Computed values

We ran r2SCAN on a two-dimensional (2D) nanosheet of Ge1 Sb4 Sn1 Te8 (space group C2/m) (2-layer stack) (remark: doubtful) and found that its harmonic average of the effective mass of holes over crystal directions is 0.246 m0.